TaNi<sub>5</sub> in No. 65, under biaxial strain of -1.5% in the (001) plane
functional: DFT (r2SCAN)
maximum first-shell bond length around tantalum: 2.563 Å
lattice strain perpendicular to the (001) planes: 1.740 %

HfSnO<sub>4</sub> in No. 119, under biaxial strain of +1.6% in the (110) plane
functional: DFT-PBEsol
average volume per atom: 14.0 Å3/atom

AgAlSiTe2Se2 in C2
functional: DFT-PBEsol
polycrystalline longitudinal sound velocity: 3.464 km s⁻¹
shear sound speed (polycrystalline): 1.938 km s⁻¹
θ<sub>D</sub> from elastic constants: 214.7 K

Ta<sub>4</sub>AlW<sub>5</sub> in No. 123, under biaxial strain of +0.5% in the (001) plane
functional: SevenNet-0 (machine-learned potential)
average volume per atom: 16.8 Å3/atom

AlB<sub>2</sub>P<sub>3</sub> in No. 156, under uniaxial strain of -1.5% in the [0001] direction
functional: hybrid DFT (HSE06)
average volume per atom: 14.1 Å3/atom

CsInBr<sub>2</sub> in No. 15
functional: DFT (r2SCAN)
hole effective mass (harmonic mean over directions): 0.796 m₀

Rh<sub>2</sub>ZnIn in No. 123, using the Rh<sub>2</sub>ZnAl cell parameters
functional: HSE12s
theoretical energy gap: 0.00 eV

SiGe in P-6m2, -0.5% biaxial strain in the (0001) plane
functional: GLLB-SC
theoretical energy gap: 0.59 eV
lab value: Si0.5Ge0.5 (alloy, amorphous): optical gap = 1.43 eV (film, hydrogenated a-Si,Ge:H, about 50 at.% Ge, magnetron sputtered, Tauc plot)